First-principles data

r²SCAN gives an O atom (bonded to 1 In and 3 Ga at 1.84 to 2.43 Å) in amorphous In-Ga-Zn-O (In:Ga:Zn = 2:3:1) (defect-free, quenched sample 6) (remark: such values missed their lab check; a learned potential made the glass) a ¹⁷O quadrupolar coupling constant C_Q of -3.22 MHz and a ηQ of 0.26.